Computed values

At the r2SCAN meta-GGA level, the Al vacancy on the Al/Sc-terminated (111) surface of L1_2 Al3Sc (ideal bulk termination) (remark: this method missed its lab check on pure metals' adatoms) shows a migration energy Em of 1.30 eV and an Ea of diffusion, formation energy included, stoichiometric crystal at 300 °C of 2.33 eV. According to RPBE on r2SCAN geometries, niobium vacancy hopping in niobium nitride [P-6m2] (self-diffusion) (remark: not checked against measurements; activation energies built on it missed their lab check) has a 3D migration barrier of 2.97 eV. According to HSE06 hybrid DFT, Ge_i diffusion in monoclinic gallium(III) oxide (path: the lowest for long-range travel along one line, charge +2) (remark: not checked against measurements) has a diffusion energy barrier of 0.88 eV. According to RPBE+D4, diffusion of the Si vacancy along the coincidence interface of C54 TiSi2(001) with two sheets of graphene (matched at 1:4 surface cells, rotated by 0.1°, graphene strained by -2.8% and -3.4%, with a the shortest axis and c the longest) (remark: the same calculation in r2SCAN missed its lab check; an idealized interface; its dispersion energy is unsure) has a diffusion barrier along [110] of 1.08 eV, a migration barrier in the plane, perpendicular to [110] of 1.08 eV, a migration barrier along the easiest direction, referenced to bulk of 0.51 eV and a migration barrier in the easiest direction minus the bulk's, plus the segregation energy of -1.71 eV.